Computed values

crystal, case, method, remark, result
SiH4 adsorbed on Si-terminated tetragonal WSi2(112) precovered with 18.5 W per nm², 1.24 nm² cell, rev-vdW-DF2, this method missed its lab check on clean surfaces; an adsorbed state may be short-lived; it may split as it lands; the layer is metastable, "surface binding energy of the adsorbate, Eb (negative if bound) -2.74 eV"
HCl adsorbed on the Al/Ru-terminated RuAl(110) surface, -, rev-vdW-DF2, this method missed its lab check, "surface binding energy of the adsorbate, Eb (negative if bound) -0.41 eV"
Co(acac)3 adsorbed on Co/Si-terminated CoSi(100) precovered with 3.8 I per nm², "1.56 nm² cell, acac: acetylacetonate", r2SCAN+rVV10//rev-vdW-DF2, the same calculation in rev-vdW-DF2 missed its lab check on clean surfaces; the search may have missed a lower arrangement of the layer; the slab's lower magnetic state isn't used, "surface binding energy of the adsorbate, Eb (negative if bound) -1.67 eV; change in E_ads with respect to the pristine surface (positive = less strongly bound) 0.87 eV"
"MeOH adsorbed on fluorinated monoclinic ZrO2(001), with 7.5 bridging F per nm²", "coverage 0.93 per nm², intact", rev-vdW-DF2//r2SCAN+rVV10, not checked against measurements, "adsorption energy, negative when adsorption is favourable -1.26 eV"